DFT results

crystal	functional	remark	log10 of the forward rate coefficient in s⁻¹ at 200 °C	log10 of the forward rate coefficient in s⁻¹ at 300 °C	log10 of the forward rate coefficient in s⁻¹ at 400 °C	log10 of the site-normalized backward rate constant in s⁻¹ at unit coverages, 300 °C
the reaction CHNH2* → NH2* + CH* on N/Ti-terminated TiN(100)	harmonic transition-state theory on r2SCAN+rVV10//rev-vdW-DF2	the same calculation in rev-vdW-DF2 missed its lab check on barriers	4.4	6.0	7.2	4.4